Mg3Zn8Sn (space group P3m1) by r2SCAN => volume 16.7 Å³ per atom